DFT results

orthorhombic PtSrZn (Pnma), cadmium incorporated on the zinc sublattice (CdZn), 25% Cd; HSE; electronic DOS in a window of about ±0.4 eV centered on the Fermi energy: 0.297 states/eV per atom
rhombohedral Cd5Se6Te2Zn3 (R3m), copper incorporated on the zinc sublattice (CuZn) (site 1 of 3), 1 in 9; r²SCAN+D3(BJ)-ATM (remark: doubtful: it includes the strain energy of another functional's geometry); energy of substitution: 1.4 eV
tetragonal RuZn3 (I4/mmm), (100) slab, 9.3 Å film; LDA; electronic DOS in a window of about ±0.2 eV centered on the Fermi energy: 0.684 states/eV per atom
triclinic TaW (P-1); mBEEF (remark: doubtful: it includes the strain energy of another functional's geometry); formation energy from the elements: -0.1 eV per atom
Y2CuTe (Cmcm); HSE (remark: doubtful: it includes the strain energy of another functional's geometry); formation energy from the elements: -0.9 eV per atom
orthorhombic PtV2 (Fmmm), (001) slab, 5.9 Å film; MEAM (force field); surface energy: 2.4 J/m2
RuNiAl12 (Amm2), neutral Al vacancy (next to 9 Al, 1 Ni and 1 Ru), 28-atom cell; HISS (remark: doubtful: a label or description may not fit the structure that was computed); electronic DOS in a window of about ±0.4 eV centered on the Fermi energy: 0.286 states/eV per atom
tetragonal C6NbTa2V3 (P4mm), neutral vanadium-site vacancy (v_V) (site 3 of 3), 48-atom cell; r²SCAN; average outward displacement of the defect's nearest neighbors: 0.051 Å; maximum change in position of a host atom: 0.151 Å
Ca2Au4AgGa3 (P-4m2); GGA-PBEsol; electronic DOS in a window of about ±0.4 eV centered on the Fermi energy: 0.403 states/eV per atom
zircon-type GdO4V, europium incorporated on the gadolinium sublattice (Eu_Gd), 1 in 6; r²SCAN; total spin magnetic moment of the cell: 41 μ_B; largest local magnetic moment (spin contribution): 6.934 μ_B
tetragonal Ge4IrLa2Ni3 (P4mm); GGA-PBEsol; electronic DOS in a window of about ±0.4 eV centered on the Fermi energy: 0.678 states/eV per atom
rhombohedral Hf5N7NbTi (R3m); r²SCAN-L; electronic DOS in a window of about ±0.4 eV centered on the Fermi energy: 0.351 states/eV per atom